Calculated properties

compound & symmetry & functional & decrease in the HSE06 bandgap on including SOC [eV] \\
\hline
Bi2Se & P-3m1 & HSE06 with spin-orbit coupling & 0.00 \\